{"formula": "CoNi2AgAl4", "sg": "Pmmm", "xc": "SevenNet-l3i5 (machine-learned potential)", "remark": "doubtful: it relaxed to a cell whose proportions differ from the given one's by over 8%", "bulk modulus B [GPa]": 162}
{"formula": "Pd2Ni2PtSi3", "sg": "Pm", "case": "using the Pd2Ni2GeSi3 cell parameters", "xc": "DFT (PBE)", "density of states within about 0.2 eV of the Fermi energy [states/eV per atom]": 0.505}